According to r2SCAN, BAs (space group F-43m) (in uniaxial strain normal to (110), lateral lattice held) has a length of the most stretched B–As bond at 15% tensile strain of 2.270 angstrom, a length of the most stretched B–As bond at 18% tensile strain of 2.315 angstrom, a length of the most stretched B–As bond at 21% tensile strain of 2.362 angstrom, a length of the most stretched B–As bond at 24% tensile strain of 2.410 angstrom, a length of the most stretched B–As bond at 27% tensile strain of 2.459 angstrom and a length of the most stretched B–As bond at 30% tensile strain of 2.509 angstrom.